First-principles data

trigonal Fe5Ga (P-3m1) by PET-OMat-S (machine-learned potential) (remark: without LO-TO splitting) → highest zone-center phonon 291 cm⁻¹
monoclinic C8H4Cl2N2 (C2/c), under an applied pressure of 8 GPa by PET-MAD-S 1.6+D3(BJ) (machine-learned potential) (remark: without LO-TO splitting) → highest zone-center phonon 3279 cm⁻¹
tetragonal TiIr2Al5 (I4/mmm) by HSE12 (remark: without LO-TO splitting) → highest zone-center phonon 378 cm⁻¹
tetragonal Sr3HfSnO7 (I4mm) by MACE-MPA-0+D3(BJ) (machine-learned potential) (remark: without LO-TO splitting) → highest zone-center phonon 717 cm⁻¹